DFT results

optB88-vdW on rev-vdW-DF2 geometries predicts that an ordered monolayer of the thiol C6H6S (R-SH → RS* + ½ H2, R = phenyl) on bare Ti(0001) (remark: this kind of calculation missed its lab check; r2SCAN+rVV10's magnetism here may be an artefact; at one density or more, a ring has leant over, and binds through its carbons; at one density or more, without spin, though the layer may be magnetic; at one density or more, a packing with broken molecules is lower, so the layer may not last) has a most stable coverage by energy per molecule (among 3.37, 3.85 and 4.49) of 3.85 molecules/nm².

BEEF-vdW on rev-vdW-DF2 geometries predicts that an ordered monolayer of the phosphonic acid C4H11O3P (R-PO(OH)2 → RPO3* + H2, R = butyl) on pristine Pt(111) (remark: this kind of calculation missed its lab check) has a most stable coverage by energy per molecule (among 3.75, 4.28 and 5) of 3.75 molecules/nm².

r2SCAN+rVV10 on rev-vdW-DF2 geometries gives an ordered monolayer of the carboxylic acid C13H26O2 (R-COOH → RCOO* + ½ H2, R = dodecyl) on bare NiAl(110) (remark: this kind of calculation missed its lab check) a surface density that minimises the energy per molecule, of the two values 3.46 and 4.33 of 4.33 molecules/nm².

optB88-vdW on rev-vdW-DF2 geometries predicts that an ordered monolayer of the thiol C4H10S (R-SH → RS* + ½ H2, R = butyl) on bare Cu(110) (remark: this kind of calculation missed its lab check; without the metal adatoms that real thiolates bind) has a most stable coverage by energy per molecule (among 3.72, 4.46 and 5.58) of 4.46 molecules/nm².

rev-vdW-DF2 gives an ordered monolayer of the phosphonic acid C18H39O3P (R-PO(OH)2 → RPO3H* + H*, R = octadecyl, H* on a surface anion) on bare hexagonal La2O3(0001) (remark: this kind of calculation missed its lab check; at one density or more, protons moved, so the layer isn't quite the equation's product; at one density or more, includes a rearrangement of the surface) a most stable coverage by energy per molecule (among 2.99, 3.74 and 4.99) of 2.99 molecules/nm².

optB88-vdW on rev-vdW-DF2 geometries gives an ordered monolayer of the phosphonic acid C18H39O3P (R-PO(OH)2 → RPO3H* + H*, R = octadecyl, H* on a surface anion) on pristine α-Al₂O₃(1-102) (remark: this kind of calculation missed its lab check; at one density or more, protons moved, so the layer isn't quite the equation's product) a surface density that minimises the energy per molecule, of the two values 2.74 and 4.11 of 4.11 molecules/nm².

BEEF-vdW on rev-vdW-DF2 geometries predicts that an ordered monolayer of the thiol C11H24S (R-SH → RS* + ½ H2, R = undecyl) on bare Rh(111) (remark: this kind of calculation missed its lab check) has a most stable coverage by energy per molecule (among 4.02, 4.6 and 5.36) of 4.02 molecules/nm².

optB88-vdW on rev-vdW-DF2 geometries predicts that an ordered monolayer of the phosphonic acid C7H9O3P (R-PO(OH)2 → RPO3H* + H*, R = benzyl, H* on a surface anion) on bare anatase TiO2(101) (remark: this kind of calculation missed its lab check; at one density or more, protons moved, so the layer isn't quite the equation's product) has a most stable coverage by energy per molecule (among 2.58, 3.45 and 5.17) of 2.58 molecules/nm².

BEEF-vdW on rev-vdW-DF2 geometries predicts that an ordered monolayer of the alcohol C4H10O (R-OH → RO* + H*, R = butyl, H* on a surface anion) on pristine (10-10) face of GaN (remark: this kind of calculation missed its lab check) has a most stable coverage by energy per molecule (among 2.43, 3.04 and 4.06) of 3.04 molecules/nm².

r2SCAN+rVV10 on rev-vdW-DF2 geometries gives an ordered monolayer of the thiol C11H25NS (R-SH → RS* + ½ H2, R = 11-aminoundecyl) on pristine Co(0001) (remark: this kind of calculation missed its lab check) a most stable coverage by energy per molecule (among 3.81, 4.76 and 5.44) of 5.44 molecules/nm².

r2SCAN+rVV10 on rev-vdW-DF2 geometries gives an ordered monolayer of the carboxylic acid C7HF5O2 (R-COOH → RCOO* + ½ H2, R = pentafluorophenyl) on pristine Ag(111) (remark: this kind of calculation missed its lab check) a most stable coverage by energy per molecule (among 2.78, 3.47 and 3.97) of 3.97 molecules/nm².

optB88-vdW on rev-vdW-DF2 geometries gives an ordered monolayer of the amine C8H19N (R-NH2 → RNH2*, R = octyl) on bare wurtzite ZnO(10-10) (remark: this kind of calculation missed its lab check) a most stable coverage by energy per molecule (among 2.98, 3.98 and 4.47) of 2.98 molecules/nm².

r2SCAN+rVV10 on rev-vdW-DF2 geometries predicts that an ordered monolayer of the thiol C10H5F17S (R-SH → RS* + ½ H2, R = 1H,1H,2H,2H-perfluorodecyl) on pristine Nb(110) (remark: this kind of calculation missed its lab check) has a most stable coverage by energy per molecule (among 2.61, 3.26 and 3.72) of 3.26 molecules/nm².

rev-vdW-DF2 predicts that an ordered monolayer of the carboxylic acid C9H18O2 (R-COOH → RCOO* + ½ H2, R = octyl) on pristine Ru(10-10) (remark: this kind of calculation missed its lab check) has a surface density that minimises the energy per molecule, of the two values 3.49 and 4.36 of 4.36 molecules/nm².

optB88-vdW on rev-vdW-DF2 geometries gives an ordered monolayer of the carboxylic acid C19H38O2 (R-COOH → RCOO* + H*, R = octadecyl, H* on a surface anion) on bare GeO₂(110) in the rutile structure (remark: this kind of calculation missed its lab check; sensitive to the slab's thickness) a most stable coverage by energy per molecule (among 2.8, 3.74 and 4.2) of 3.74 molecules/nm².

optB88-vdW on rev-vdW-DF2 geometries predicts that an ordered monolayer of the amine C6H7N (R-NH2 → RNH2*, R = phenyl) on bare monoclinic ZrO2(-111) (remark: this kind of calculation missed its lab check) has a surface density that minimises the energy per molecule, of the two values 2.25 and 4.51 of 2.25 molecules/nm².

optB88-vdW on rev-vdW-DF2 geometries predicts that an ordered monolayer of the phosphonic acid C8H19O3P (R-PO(OH)2 → RPO3H* + H*, R = octyl, H* on a surface anion) on pristine (110) face of RuO₂ (remark: this kind of calculation missed its lab check; r2SCAN+rVV10's magnetism here may be an artefact; at one density or more, not every molecule is bonded to the surface; at one density or more, protons moved, so the layer isn't quite the equation's product; at one density or more, without spin, though the layer may be magnetic) has a most stable coverage by energy per molecule (among 2.55, 3.4 and 5.1) of 2.55 molecules/nm².

rev-vdW-DF2 predicts that an ordered monolayer of the thiol C6H6S (R-SH → RS* + H*, R = phenyl, H* on a surface anion) on bare tetragonal SrTiO3(001), TiO2-ended (remark: this kind of calculation missed its lab check; at one density or more, not every molecule is bonded to the surface; at one density or more, protons moved, so the layer isn't quite the equation's product) has a most stable coverage by energy per molecule (among 2.2, 3.3 and 4.95) of 2.20 molecules/nm².

rev-vdW-DF2 gives an ordered monolayer of the carboxylic acid C7H5F9O2 (R-COOH → RCOO* + ½ H2, R = 1H,1H,2H,2H-perfluorohexyl) on pristine Ta(110) (remark: this kind of calculation missed its lab check; at one density or more, a carboxylate has bent over, and binds through its carbon too) a most stable coverage by energy per molecule (among 2.61, 3.26 and 3.72) of 3.26 molecules/nm².

optB88-vdW on rev-vdW-DF2 geometries predicts that an ordered monolayer of the amine C12H27N (R-NH2 → RNH2*, R = dodecyl) on pristine Ni(111) (remark: this kind of calculation missed its lab check) has a most stable coverage by energy per molecule (among 3.85, 4.81 and 5.5) of 3.85 molecules/nm².

BEEF-vdW on rev-vdW-DF2 geometries predicts that an ordered monolayer of the thiol C7H8S (R-SH → RS* + H*, R = benzyl, H* on a surface anion) on bare AlN(10-10) (remark: this kind of calculation missed its lab check) has a most stable coverage by energy per molecule (among 2.59, 3.24 and 4.32) of 3.24 molecules/nm².

r2SCAN+rVV10 on rev-vdW-DF2 geometries predicts that an ordered monolayer of C6H6O (R-OH → RO* + H*, R = phenyl, H* on a surface anion) on bare β-Ga2O3(010) (remark: this kind of calculation missed its lab check; at one density or more, includes a rearrangement of the surface) has a most stable coverage by energy per molecule (among 1.46, 2.91 and 4.37) of 1.46 molecules/nm².

rev-vdW-DF2 gives an ordered monolayer of the amine C8H19N (R-NH2 → RNH2*, R = octyl) on pristine (100) face of TiC (remark: this kind of calculation missed its lab check) a most stable coverage by energy per molecule (among 3.57, 4.29 and 5.36) of 3.57 molecules/nm².

optB88-vdW on rev-vdW-DF2 geometries predicts that an ordered monolayer of the carboxylic acid C12H24O3 (R-COOH → RCOO* + H*, R = 11-hydroxyundecyl, H* on a surface anion) on (001) face of bare monoclinic HfO₂ (remark: this kind of calculation missed its lab check; at one density or more, includes a rearrangement of the surface) has a surface density that minimises the energy per molecule, of the two values 2.53 and 3.79 of 2.53 molecules/nm².